Compound & System & Method & Remark & Result \\
\hline
Re-substituted 2H-MoS$_{2}$ (P63/mmc, 3.12% of Mo replaced, N_Re = 5.8×10²⁰ cm⁻³) & neutral dopants periodically arranged in the layered bulk, cell fixed to the undoped r2SCAN+rVV10 one, spin-orbit interaction omitted & LAK on r2SCAN+rVV10 geometries & not checked against measurements & ratio of free-electron concentration to dopant concentration 1 \\
silanol-terminated SiO$_{2}$(101) in the α-cristobalite structure, α$_{OH}$ = 4.9 OH/nm² (single silanols only) & reaction Co(CO)3(NO) → Co(CO)2(NO)* + CO (neutral ligand's displacement), 1.63 nm² slab cell & transition-state theory on HSE06-D3(BJ)//r2SCAN+rVV10 & not checked against measurements; its electronic state is in doubt & common logarithm of the rate constant in s⁻¹ for the adsorbed reactant to cross the barrier at 300 °C 3.3; common logarithm of the rate constant in s⁻¹ for the adsorbed reactant to cross the barrier at 400 °C 4.9 \\